Simulation summary

O-modified W(110) (21.2 O nm⁻² added to the bare surface), recoil ejection of O from the surface, kick along the outward normal to the O atom, which has 1 O-W bond to the surface and is outermost, 0.85 nm² cell at 0 K by r2SCAN+rVV10 on r2SCAN geometries (remark: the same calculation in r2SCAN missed its lab check on differences between elements' cohesive energies) → single-point removal energy of neutral O with no geometry optimization 8.01 eV
fluorinated (1̄11)-oriented surface of monoclinic-phase HfO₂ with fluorine at 18.3 atoms per square nanometre, recoil ejection of F from the surface, kick along the outward normal to the F atom, which has 1 F-Hf bond to the surface and is outermost, 1.31 nm² cell at 0 K by HSE06 on r2SCAN geometries (remark: not checked against measurements) → single-point removal energy of neutral F with no geometry optimization 6.90 eV
surface obtained by adding 1.7 HBr units per nm² to clean Si(100) with p(2×2) dimer buckling, recoil ejection of H from the surface, kick along the outward normal to the H atom, which has 1 H-Si bond to the surface and lies 0.64 Å below the highest atom, 1.18 nm² cell at 0 K by HSE06 on r2SCAN geometries (remark: the same calculation in r2SCAN missed its lab check on differences between elements' cohesive energies) → single-point removal energy of neutral H with no geometry optimization 3.49 eV
Si0.5Ge0.5(100)-(2×1), with one H on each dimer atom, then modified (H replaced by F: 1.6 per nm²), recoil ejection of SiF from the surface, kick along the outward normal to the group SiF as a whole, which has 1 Si-Si and 2 Si-Ge bonds to the surface and whose Si lies 1.55 Å below the highest atom, 1.22 nm² cell at 0 K by RPBE on r2SCAN geometries (remark: not checked against measurements) → unrelaxed removal energy of neutral SiF (all atoms fixed) 5.20 eV
wz-ZnO(101̄0) surface, modified from bare by replacing O with 2 Cl (4.5 nm⁻²), recoil ejection of ZnCl from the surface, kick along the outward normal to the group ZnCl as a whole with ligands that it shared with its neighbours, which has 1 Zn-O, 2 Zn-Cl and 1 Cl-Zn bonds to the surface and whose Zn lies 1.23 Å below the highest atom, 1.34 nm² cell at 0 K by RPBE on r2SCAN geometries (remark: not checked against measurements) → unrelaxed removal energy of neutral ZnCl (all atoms fixed) 4.75 eV
initially bare cubic TaN(100), then modified (N replaced by 3 Cl: 2.6 per nm²), recoil ejection of Cl from the surface, kick along the outward normal to the Cl atom, which has 1 Cl-Ta bond to the surface and is outermost, 0.77 nm² cell at 0 K by PBEsol on r2SCAN geometries (remark: not checked against measurements; may be of another electronic state than r2SCAN's) → single-point removal energy of neutral Cl with no geometry optimization 4.53 eV
initially bare Al(111), then modified (added Br: 10.9 per nm²), recoil ejection of AlBr2 from the surface, kick along the outward normal to the group AlBr2 as a whole, which has 2 Al-Br bonds to the surface and whose Al lies 2.06 Å below the highest atom, 0.83 nm² cell at 0 K by r2SCAN (remark: this method missed its lab check on differences between elements' cohesive energies) → unrelaxed removal energy of neutral AlBr₂ (all atoms fixed) 3.19 eV
initially bare TiN(100), then modified (N replaced by 2 O: 5.6 per nm²), recoil ejection of TiO from the surface, kick along the outward normal to the group TiO as a whole with ligands that it shared with its neighbours, which has 3 Ti-N, 2 Ti-O and 1 O-Ti bonds to the surface and whose Ti lies 1.77 Å below the highest atom, 0.71 nm² cell at 0 K by PBEsol on r2SCAN geometries (remark: not checked against measurements) → unrelaxed removal energy of neutral TiO (all atoms fixed) 9.69 eV